Computed values

NaLaCo<sub>2</sub>F<sub>8</sub> (I422)
functional: PBE+U
heat of formation: -3.13 eV atom⁻¹

LuGaAl<sub>2</sub>O<sub>6</sub> (R3)
functional: MACE-MPA-0+D3(BJ) (machine-learned potential)
remark: without LO-TO splitting
highest phonon wavenumber at q = 0 (without LO–TO splitting): 700 1/cm

Li<sub>3</sub>Co<sub>2</sub>ZnO<sub>6</sub> (C2/m)
functional: SevenNet-0 (machine-learned potential)
remark: without LO-TO splitting
highest phonon wavenumber at q = 0 (without LO–TO splitting): 444 1/cm

Ca<sub>3</sub>In<sub>2</sub>As<sub>4</sub> (Pnnm), under biaxial strain of +3% in the (010) plane
functional: GLLB-SC
theoretical direct band gap: 0.588 eV

K<sub>3</sub>Cu<sub>3</sub>As<sub>2</sub> (R-3m)
functional: r2SCAN
unit-cell edge length a: 5.744 angstrom
unit-cell edge length c: 20.54 angstrom
theoretical density: 3.887 g cm⁻³
mean NN distance: 2.752 angstrom
shortest center-to-vertex distance in the K coordination polyhedron: 3.322 angstrom
maximum first-shell bond length around potassium: 3.803 angstrom

Al<sub>4</sub>TeSe<sub>2</sub>S (P3m1)
functional: r2SCAN+rVV10
theoretical energy gap: 1.04 eV

MgZnAl<sub>4</sub>O<sub>8</sub> (F-43m), under biaxial strain of +1.2% in the (001) plane
functional: PBE
atomic volume: 9.8 Å^3/atom

Pt5CdAs (P4/mmm), on the lattice of Pt5InAs
functional: PBE
density of electronic states g(E) within roughly 0.2 eV on either side of the Fermi level: 0.510 states/eV per atom

CoSe (P63/mmc)
functional: PBE
remark: without LO-TO splitting
highest phonon wavenumber at q = 0 (without LO–TO splitting): 222 1/cm

MgMnO<sub>3</sub> (R-3)
functional: PBE
remark: not the ground state
net spin moment: 0.60 μB/atom

NdYAu<sub>2</sub>Bi<sub>4</sub> (P4mm)
functional: PBEsol
heat of formation: -0.60 eV atom⁻¹

W<sub>2</sub>MoReS<sub>8</sub> (P-6m2)
functional: PET-OMat-S (machine-learned potential)
remark: doubtful: it includes the strain energy of another functional's geometry
heat of formation: -0.68 eV atom⁻¹

Co<sub>6</sub>TiSiGe<sub>5</sub> (P6mm)
functional: SevenNet-l3i5 (machine-learned potential)
heat of formation: -0.36 eV atom⁻¹

AgY<sub>3</sub>S<sub>3</sub>TeSe (P-6)
functional: PBEsol
unit-cell edge length a: 9.333 angstrom
unit-cell edge length c: 4.313 angstrom
theoretical density: 3.457 g cm⁻³
mean NN distance: 2.548 angstrom

WMo<sub>3</sub>O<sub>12</sub> (Pm)
functional: rVV10
unit-cell edge length a: 3.907 angstrom
b-axis lattice constant: 3.731 angstrom
unit-cell edge length c: 14.15 angstrom
theoretical density: 5.343 g cm⁻³
mean NN distance: 1.784 angstrom
β (conventional cell): 90.08 °

Fe<sub>2</sub>ScIn<sub>3</sub>S<sub>8</sub> (R-3m), under biaxial strain of +1.5% in the (0001) plane, other dimensions fixed
functional: SevenNet-l3i5 (machine-learned potential)
strain energy: 4.313 meV/atom
⟨σ<sub>∥</sub>⟩ (tension positive): 2.025 GPa

SnBi2Se2S (Imm2), +1% uniaxial strain along [010]
functional: PBE
atomic volume: 27.6 Å^3/atom

La2Ti2O7 (Cmc21)
functional: PBEsol
CBM effective mass: 1.40 m₀

yttrium oxytelluride (I4/mmm), under biaxial strain of +2% in the (001) plane, other dimensions fixed
functional: PBEsol
static ε<sub>r</sub>: 30.4

VAsCl (Amm2), -4.5% biaxial strain in the (100) plane
functional: PBE+D3(BJ)
maximum first-shell bond length around arsenic: 2.573 angstrom
strain along the (100) plane normal: 2.147 %

Ti<sub>2</sub>CSn MAX phase, under biaxial strain of +1.6% in the (0001) plane, other dimensions fixed
functional: PET-MAD-S 1.6 (machine-learned potential)
frequency of the lowest Γ-point optical mode (negative values denote imaginary frequencies): 56.18 1/cm

wurtzite gallium phosphide
functional: LDA
remark: doubtful: it includes the strain energy of another functional's geometry
heat of formation: -0.38 eV atom⁻¹
experimental value: GaP (cubic, F-43m): formation enthalpy -102 kJ/mol, or -0.529 eV/atom

manganese orthotellurate (R-3), under biaxial strain of -0.75% in the (11-20) plane
functional: PET-OMat-S (machine-learned potential)
remark: not the ground state
strain energy: 0.874 meV/atom
⟨σ<sub>∥</sub>⟩ (tension positive): -1.443 GPa

AgBiSbCl (R3m), pressure: 1 GPa
functional: PBE
theoretical energy gap: 0.80 eV

NbNiSi (F-43m), under biaxial strain of -1.5% in the (111) plane
functional: PBE
atomic volume: 15.0 Å^3/atom

Rb<sub>3</sub>K<sub>2</sub>Fe<sub>3</sub>O<sub>6</sub> (I-42d)
functional: PBE+U
atomic volume: 20.0 Å^3/atom

W<sub>4</sub>S<sub>7</sub>Se (Pm), ε_[010] = -0.5%, uniaxial
functional: GFN1-xTB (tight binding)
directional harmonic mean hole mass ⟨1/m<sub>h</sub>*⟩⁻¹: 0.685 m₀
strain energy: 0.262 meV/atom
uniaxial tensile stress (negative in compression): -0.983 GPa

anhydrite (CaSO4) (Cmcm), +1.6% uniaxial strain along [100]
functional: r2SCAN
remark: doubtful
directional harmonic mean hole mass ⟨1/m<sub>h</sub>*⟩⁻¹: 4.043 m₀

CSi<sub>2</sub>O<sub>6</sub> (C2)
functional: WC
CBM effective mass: 0.77 m₀

YGa<sub>2</sub> (P6/mmm)
functional: PW91
θ<sub>D</sub> from elastic constants: 350.9 K

CsMgBi (P4/nmm)
functional: PBEsol+SOC
frequency of the lowest Γ-point optical mode (negative values denote imaginary frequencies): 43.87 1/cm

Cs3AuTe (P63/mmc)
functional: PBEsol
atomic volume: 60.1 Å^3/atom